Calculated properties

1. CHCHC on Al-terminated Al<sub>3</sub>Ta(110): r2SCAN+rVV10//rev-vdW-DF2 (remark: the same calculation in rev-vdW-DF2 missed its lab check) formation energy (reference species: CH<sub>4</sub>(g), H<sub>2</sub>(g)) 4.31 eV
2. NH<sub>2</sub>(ads) → NH(ads) + H(ads) on Ir(211) with a preadsorbed NH density of 9.1 nm⁻², 1.09 nm² cell: harmonic transition-state theory on RPBE//rev-vdW-DF2 (remark: the layer rearranges into a higher form than its reference, and a lower one may exist) log10 k<sub>f</sub>(200 °C) in s⁻¹ 1.2, log10 k<sub>f</sub>(300 °C) in s⁻¹ 3.2, log10 k<sub>f</sub>(400 °C) in s⁻¹ 4.7, log10 of the backward rate constant in site⁻¹ s⁻¹ at 300 °C and unit coverages 7.9
3. surface-bound N<sub>2</sub> on PtSi (011) in the b < a < c axis setting, Si-terminated: optB88-vdW//rev-vdW-DF2 (remark: the same calculation in rev-vdW-DF2 missed its lab check on binding energies) adsorption Gibbs free energy ΔG<sub>ads</sub>(T, p) at T = 200 °C and p = 10 Pa, harmonic approximation 0.72 eV, adsorption Gibbs free energy ΔG<sub>ads</sub>(T, p) at T = 300 °C and p = 10 Pa, harmonic approximation 0.89 eV, adsorption Gibbs free energy ΔG<sub>ads</sub>(T, p) at T = 400 °C and p = 10 Pa, harmonic approximation 1.06 eV
4. 5-cation-layer unsupported (110) slab of polar Pmn2_1 HfO<sub>2</sub>, indexed on a 3.4 × 5.1 × 3.8 Å cell, with 2 × (O replaced by NH) on each face per 47 Å² cell: r2SCAN+rVV10 (remark: not checked against measurements) cation-plane spacing d(1–2), numbered from the outermost plane, mean of top and bottom 2.767 Å, cation-plane spacing d(2–3), numbered from the outermost plane, mean of top and bottom 2.843 Å
5. otherwise H-passivated (110) surface of Ge, band of the Ge-Si stretch of SiH bonded to two Cl and Ge (one mode per cell) at the reacting site after the step SiH2Cl2(g) → SiHCl2* + H* (at two bonded surface atoms (bare Ge and bare Ge)), 1.4 nm² cell: rev-vdW-DF2 (remark: the product may have lower forms) ω<sub>harm</sub> 314 cm⁻¹
6. Si vacancy near the SiO<sub>2</sub>/4H-SiC interface, with SiO<sub>2</sub> on both polar faces, 6.4 Å into the 4H-SiC from interface 2, the C face, (000-1), of 4H-SiC against SiO2, at a site bonded to 4 C: TASK (remark: one site in one model; the defect moves or rebonds away from this site; a broken-symmetry spin state; the same calculation in HSE06 missed its lab check) effective correlation energy U for defect charge q = +1 0.89 eV, effective correlation energy U for defect charge q = 0 -1.08 eV, effective correlation energy U for defect charge q = -1 1.13 eV
7. MoO<sub>2</sub>I<sub>2</sub> + SiH<sub>4</sub> → MoH(O)(SiH<sub>3</sub>O)I<sub>2</sub> addition transition state in the gas phase, singlet path: ωB97X-D3(BJ) breaking Si–H bond length 1.69 Å, Mayer bond order of the breaking Si–H bond 0.41, Mo-H distance (forming bond) 1.78 Å, Mo–H Mayer bond order (forming bond) 0.50, Si-O distance (forming bond) 1.97 Å, Si–O Mayer bond order (forming bond) 0.54
8. fluorine-passivated β-Ga<sub>2</sub>O<sub>3</sub>(010) with 11.6 fluorine atoms per nm², ligand transfer F* + AlCl(CH3)2 → Cl* + AlF(CH3)2, which hands Cl to a top Ga atom (originally bonded to 3 F and 2 O; already with 2 Cl in place of as many F), 1.37 nm² cell: r2SCAN+rVV10 (remark: the surface is metastable, as it has a lower form) interatomic Cl-Ga distance in the activated complex (bond made by the reaction) 2.33 Å, interatomic Al-F distance in the activated complex (bond made by the reaction) 1.77 Å, r(Al-Cl) at the TS, bond broken 2.73 Å, lower bound on the magnitude of the transition-state imaginary frequency 154 cm⁻¹
9. substrate-free film with 6 layers of cations cut parallel to (100) from a theta-phase Al<sub>2</sub>O<sub>3</sub> crystal (C2/m), indexed on a 11.8 × 2.9 × 5.6 Å cell, 2×1 cell, with 5 H2O taken up on each face per 33 Å² cell: r2SCAN+rVV10 (remark: not checked against measurements; some molecules are loosely bound and turn easily; sensitive to the arrangement of H; the k-mesh can miss a band edge) E<sub>vac</sub> − E<sub>VBM</sub> at the surface with the higher E<sub>vac</sub> 4.82 eV, ionisation energy on the lower-vacuum-level side 4.79 eV, E<sub>EA</sub> on the high-vacuum-level side of the film 0.67 eV, E<sub>vac</sub> − E<sub>CBM</sub> on the side where the vacuum level is lower 0.64 eV, calculated E<sub>g</sub> (counting any surface states) 4.2 eV
10. otherwise H-covered Si(001)-2×1, band of the bend of CH bonded to C and Si (the highest in wavenumber of 3 such; one mode per cell) at the reacting site after the step C2H2(g) → C2H2* (at the two atoms of one dimer (bare Si and bare Si)), 2.4 nm² cell: r2SCAN+rVV10 (remark: not checked against measurements; this method's intensities are noisy on Si and Ge, and weak ones by twofold or more; the product may have lower forms) infrared intensity per cell for polarization perpendicular to the surface 0.2 km/mol
11. AlN(10-10), with one NH2 on each top Al and one H on each top N, after replacing 4.3 NH2 per nm² by Cl, reaction NH2(surface) + 1/2 Cl2(g) → Cl(surface) + 1/2 N2(g) + H2(g), 0.93 nm² cell: r2SCAN+rVV10 (remark: not checked against measurements) integral reaction energy at this coverage, averaged from zero coverage -0.95 eV
12. ferroelectric LiNbO3 (space group R3c), Ta on Li's site: DFT-HSE06 (remark: this charge state isn't settled) nearest-neighbour Ta–O distance, charge state +4 1.92 Å, magnitude of the Ta displacement from its lattice site for defect charge +4 0.05 Å, nearest-neighbour Ta–O distance, charge state +3 1.92 Å, magnitude of the Ta displacement from its lattice site for defect charge +3 0.07 Å, nearest-neighbour Ta–O distance, charge state +2 2.03 Å, magnitude of the Ta displacement from its lattice site for defect charge +2 1.66 Å
13. dissociative electron attachment to gas-phase RuF(CO)<sub>4</sub> producing RuF(CO)<sub>3</sub>⁻ and CO: B2GP-PLYP-D3(BJ)//ωB97X-D3(BJ) (remark: not checked against measurements) thermochemical threshold at 0 K -2.03 eV
14. gas-phase ion-pair formation e⁻ + InH(OtBu) → InH⁻ + OtBu⁺ (rearranged) + e⁻: ωB97M-V//ωB97X-D3(BJ) (remark: not checked against measurements) thermochemical threshold at 0 K 7.47 eV
15. (La, Ga) co-substituted perovskite CaTiO<sub>3</sub> (4 La on Ca sites and 4 Ga on Ti sites per 8 formula units), one quasi-random cell, stress-free, space group P1: r2SCAN+rVV10 (remark: not checked against measurements) average bond length at the Ga sites 1.978 Å, shortest Ga–ligand distance 1.922 Å, effective coordination number (ECoN) of Ga 6, maximum deviation of gallium from its ideal crystallographic position 0.05 Å, maximum deviation of oxygen from its ideal crystallographic position 0.45 Å
16. bare RuAl(110), surface Al atom (bonded to 6 Ru and 3 Al, and to Ru of the adsorbate; 0.1 Å above the adsorbate-free surface's top heavy atom) beside intact adsorbed Ru(EtCp)2, coverage 1.00 per nm²: PBEsol ΔSCF on r2SCAN+rVV10 geometries (remark: its lab check passed, but had no case like this; partly dissociated, with a bond stretched by over 18%; its calibration, in a metal, may not carry over; at best metastable, as a reacted form is lower) Al 2p3/2 core-level binding energy relative to E<sub>F</sub> (calibrated against one experimental peak) 71.97 eV